{"formula": "Ru7Rh", "sg": "P-6m2", "case": "Mn substituting for Ru (site 4 of 4), 14.3% Mn", "xc": "r²SCAN+rVV10", "mean density of states in a window of roughly ±0.4 eV centred on E_F [states/eV per atom]": 0.912}
{"formula": "ordered Sc6IrTe0.5Se1.5", "sg": "P-6", "xc": "BEEF-vdW", "volume per atom [Å^3/atom]": 20.9}
{"formula": "Ga7N2P2As3", "sg": "P1", "case": "S on the N site (S_N) (site 2 of 2), 1 in 4", "xc": "AM05", "calculated max. energy gap near E_F [eV]": 0.348, "calculated E_LUMO − E_HOMO [eV]": 0.000}
{"formula": "MoPt(110) surface", "sg": "Pmma", "case": "8.1 Å film", "xc": "r²SCAN", "surface energy per unit area [J/m^2]": 2.86}
{"formula": "InGeO3", "sg": "P-31m", "case": "Al on the Ge site (Al_Ge), 1 in 6", "xc": "r²SCAN", "total magnetic moment per cell [Bohr magnetons]": 1, "largest local magnetic moment (spin contribution) [Bohr magnetons]": 0.215}
{"formula": "ScNiAlN", "sg": "P4/nmm", "xc": "r²SCAN", "E_f [eV/atom]": -1.06}
{"formula": "CaAu2Ge2", "sg": "I4/mmm", "case": "Sb on the Ge site (Sb_Ge), 1 in 10", "xc": "vdW-DF3-opt2", "mean density of states in a window of roughly ±0.4 eV centred on E_F [states/eV per atom]": 0.309}
{"formula": "CePtIn", "sg": "P-62m", "case": "neutral antisite In on the Pt sublattice (In_Pt) (next to 6 Ce and 3 In), 27-atom cell, from the pure elements", "xc": "PET-OMat-S (machine-learned potential)", "formation enthalpy [eV]": 2.06}
{"formula": "natisite-type Na2TiGeO5", "case": "In on the Ge site (In_Ge), 1 in 4", "xc": "HSE", "remark": "doubtful: it includes the strain energy of another functional's geometry", "substitution energy E_sub [eV]": 4.49}
{"formula": "PtTe5", "sg": "Cmmm", "case": "Au substituting for Pt, 1 in 6", "xc": "GGA-PBEsol", "mean density of states in a window of roughly ±0.4 eV centred on E_F [states/eV per atom]": 0.387}
{"formula": "ordered Ag2Al0.5Ga0.5BS4", "sg": "C2", "xc": "TM", "remark": "doubtful: it includes the strain energy of another functional's geometry", "E_mix (ref. Ag2GaBS4 and Ag2AlBS4, both I-4) [meV per atom]": -0.116}
{"formula": "CaO4Cl2", "case": "ultrathin sheet", "xc": "TM", "conduction band minimum below the vacuum level [eV]": 2.72}
{"formula": "ZnAl2SiAs4", "sg": "I-42m", "xc": "r²SCAN", "bulk modulus [GPa]": 76}
{"formula": "Li2NbO3(010) surface", "sg": "C2/m", "case": "4.4 Å film", "xc": "BEEF-vdW", "remark": "doubtful: it includes the strain energy of another functional's geometry", "surface energy per unit area [J/m^2]": 1.64}
{"formula": "Ta8Nb2C7S", "sg": "Cm", "case": "close pair", "xc": "HISS", "mean density of states in a window of roughly ±0.4 eV centred on E_F [states/eV per atom]": 0.263}
{"formula": "Cr2Co3Ni3", "sg": "Pmmm", "case": "Fe on the Ni site (Fe_Ni) (next to 6 Co, 4 Cr and 2 Ni), 1 in 12", "xc": "MACE-MPA-0 (machine-learned potential)", "substitution energy E_sub [eV]": 0.08}